Calculated properties

| Compound | Symmetry | Functional | Result |
|---|---|---|---|
| HfZrZnAl | I-4m2 | r²SCAN | mean Hf Bader volume 17.8 Å^3; mean Zr Bader volume 16.9 Å^3; mean Zn Bader volume 19.2 Å^3; mean Al Bader volume 20.0 Å^3 |
| CrMnNiGa | F-43m | r²SCAN | ε′(633 nm) 3.8; imaginary part of the dielectric constant at a wavelength of 633 nm 17 |
| RhTaO4 | Cmmm | r²SCAN | absorption cross section per particle volume (C_abs/V) for a small sphere immersed in water, 400 to 700 nm 5.1 μm²/μm³; absorption cross section per particle volume (C_abs/V) for a small sphere immersed in water, 700 to 1350 nm 1.1 μm²/μm³ |
| Ca2Ni4Ge3P | P-4m2 | r²SCAN | ΔEf -0.6 eV atom⁻¹ |